Computed values

According to HSE06 with spin–orbit coupling, an InₓAl₁₋ₓN (x = 0.3125)/InₓGa₁₋ₓN (x = 0.375) heterostructure (substrate: In₀.₃₇₅Ga₀.₆₂₅N(0001)) has an electron barrier from the first layer into the second of -0.729 eV, a calculated first layer's gap of 2.948 eV and a calculated second layer's gap of 1.870 eV.

At the r2SCAN+rVV10 level, cubic ErSb(100) on a cubic BaZrO₃(100) substrate shows a shortest distance across of 2.35 Å and an interface dipole of 3.72 eV.

At the r2SCAN with HSE06 band edges level, SrSi on InGaAs₂(001) (remark: this method failed its lab check) shows an electron barrier of -0.58 eV and a hole barrier of 1.10 eV.

At the a dielectric-dependent hybrid with spin–orbit coupling level, β-Al0.5Ga1.5O3/β-Al1.5In0.25Ga0.25O3 on β-Al0.5Ga1.5O3(−201) shows an electron barrier from the first layer into the second of 0.672 eV, a calculated first layer's gap of 5.554 eV and a calculated second layer's gap of 6.337 eV.

At the r2SCAN+rVV10 level, a Pt(111) coating on KBr(110) shows a spacing of 2.75 Å.

At the DFT-r2SCAN level, an interfacial Zn_Ge or Zn_Si defect in the Si₀.₅Ge₀.₅/Si(111) heterostructure (incorporated dose: 0.65x10^14 at/cm2) (remark: the alloy is an ordered stand-in) shows a segregation energy (from the interior of Si) of -0.48 eV and a segregation energy (from the interior of Si0.5Ge0.5) of 0.08 eV.

According to r2SCAN+rVV10, orthorhombic Pd₂B(101) on a tetragonal RbAgO(101) substrate has a shortest distance across of 2.01 Å and an interface dipole of 2.95 eV.

At the r2SCAN+rVV10 with HSE06 band edges level, P-6m2 ZrTe(10-10) on F-43m CdTe(110) (remark: this method failed a lab check: a barrier's change between two metals on one substrate) shows an electron barrier of 0.48 eV and a hole barrier of 0.81 eV.

According to DFT-r2SCAN, Er₃Si₅(11-21)/Si(001) contact with Sb dopant atoms on interfacial Si sites (incorporated dose: 1.69x10^14 at/cm2) (remark: a nearly equal site gives another shift; the reference site may not be converged; a lone dopant may differ; an idealized interface; this method failed its lab check) has a segregation energy (from the interior of Si) of -1.44 eV, a segregation energy (from the interior of Er3Si5) of -0.40 eV and a partition energy (inside Er3Si5 less inside Si) of -1.04 eV.

According to r2SCAN+rVV10, trigonal La₂O₃(0001) on an α-Al(100) substrate (remark: this method missed its lab check) has a static permittivity of the film along the normal of 25.3.

At the r2SCAN+rVV10 level, orthorhombic GeAsSe(001) on an orthorhombic ScAlN₂(010) [wurtzite (10-10)] substrate shows a work of separation of 0.88 J/m², a shortest distance across of 1.92 Å and an interface dipole of 1.83 eV.

At the r2SCAN+rVV10 with HSE06 band edges level, a tetragonal Ba₂PbO₄(001)/monoclinic NdSe₂(100) stack (remark: 4f levels left out) shows a valence offset (film less substrate) of -2.96 eV and a conduction offset (film less substrate) of -1.00 eV.

According to r2SCAN+rVV10 with HSE06 band edges, a Sb(0001) coating on polar orthorhombic hafnia-type ZrO₂(110) has an electron barrier of 2.87 eV.

At the r2SCAN+rVV10 level, Pbcn W2C(010) on P63/mmc BaAgP(0001) (remark: this method failed a lab check: work of separation) shows a work of separation of 0.97 J/m².

At the r2SCAN+rVV10 level, a NbN(100) contact to ML BiOI shows a unrelaxed work of separation of 0.633 J/m², a spacing of 3.11 Å, a work function of the contact of 3.237 eV and a change of vacuum level on adding the sheet of 0.738 eV.

At the DFT-r2SCAN level, MoSi2 on GaAs(110) shows an interface energy of 1.83 J/m².

According to r2SCAN+rVV10, tetragonal ZnCN₂(110) on an orthorhombic BaPdS₂(110) substrate has a work of separation of 0.59 J/m², a shortest distance across of 2.47 Å and an interface dipole of 1.97 eV.

According to r2SCAN with HSE06 band edges, Mo3Si on Si(110), with segregated Be (remark: this method failed its lab check) has an electron barrier of 0.50 eV and a hole barrier of 0.62 eV.

According to r2SCAN+rVV10, pyrochlore Bi₂Ir₂O₇(110) on a cubic RbAu(110) substrate has a shortest distance across of 2.64 Å and an interface dipole of 2.10 eV.

According to r2SCAN+rVV10, CsCl-type NdHg(100) on a monoclinic Li₃TaO₄(001) substrate has a shortest distance across of 2.46 Å and an interface dipole of 0.64 eV.

At the r2SCAN+rVV10 with HSE06 band edges level, a tetragonal BaCu₂O₂(100)/tetragonal Ba₂CaWO₆(101) stack shows a valence offset (film less substrate) of 1.47 eV and a conduction offset (film less substrate) of -0.19 eV.

According to r2SCAN with HSE06 band edges, WB₂ on Ge(111) (remark: this method failed its lab check) has an electron barrier of 0.65 eV and a hole barrier of 0.01 eV.

At the r2SCAN+rVV10 level, Cr(110) on AlN(11−20) (wurtzite structure) (remark: this method failed its lab check) shows a work of separation of 2.52 J/m², a work of adhesion (at most twice the metal's surface energy) of 2.52 J/m² and a contact angle of 101 degrees.

According to DFT-HSE06, Y dopant on the interfacial Ti site of the TiSi(001)/Si(111) contact (incorporated dose: 1.95x10^14 at/cm2) (remark: the contact is strongly strained; an idealized interface; the same calculation in r2SCAN failed its lab check) has a segregation energy (from the interior of TiSi) of -0.75 eV.

At the DFT-r2SCAN level, Mg₂Y on 4H-SiC(0001) shows an interface energy of 0.92 J/m².

According to r2SCAN+rVV10, Pm-3n Mo3Ga(100) on P42/mnm MnF2(100) has a shortest distance across of 2.08 Å and an interface dipole of -1.26 eV.

At the HSE06 with spin–orbit coupling level, an Al₀.₃₁₂₅Ga₀.₆₈₇₅As₀.₆₂₅P₀.₃₇₅/In₀.₁₈₇₅Al₀.₄₃₇₅Ga₀.₃₇₅P heterostructure (substrate: GaAs₀.₃₇₅P₀.₆₂₅(001)) shows an electron barrier from the first layer into the second of -0.143 eV, a hole barrier from the first layer into the second of 0.463 eV, a calculated first layer's gap of 1.901 eV and a calculated second layer's gap of 2.221 eV.

At the dielectric-dependent PBE0 level, Be₀.₉La₀.₁O₁.₀₅/GaN (remark: a learned potential made the glass) shows a calculated insulator gap of 7.508 eV.

According to r2SCAN+rVV10, cubic HfB₁₂(110) on a tetragonal AlInAs₂(100) [zincblende (110)] substrate (remark: this method failed a lab check: work of separation) has a work of separation of 2.10 J/m².

At the r2SCAN+rVV10 with HSE06 band edges level, Fm-3m Th(110) on P-4m2 InGaSb2(112) [zincblende (110)] (remark: this method failed a lab check: a barrier's change between two metals on one substrate) shows an electron barrier of -0.03 eV and a hole barrier of 0.14 eV.

At the r2SCAN+rVV10 with HSE06 band edges level, a film of cubic LaTe(100) on hexagonal InGaO₃(10-12) (remark: this method failed a lab check: a barrier's change between two metals on one substrate) shows an electron barrier of -0.58 eV and a hole barrier of 3.87 eV.

According to a dielectric-dependent hybrid with spin–orbit coupling, LaLuO3/Ba0.5Pb0.5HfO3 on BaSnO3(001) (remark: this method failed a lab check: barrier for electrons) has an electron barrier from the first layer into the second of -2.131 eV.